DFT results

| Formula | Symmetry | System | Method | Remark | Net spin on all the Hf atoms [electrons] | Net spin on all the In atoms [electrons] | Net spin on all the O atoms [electrons] |
|---|---|---|---|---|---|---|---|
| HfO2 | Pca21 | In on Hf's site, charge +1, spin 1, about C1 symmetry | DD-PBE0 on HSE06 geometries | a lower, rearranged state exists; the electron may be partly the host's own | -0.07 | 0.00 | 2.07 |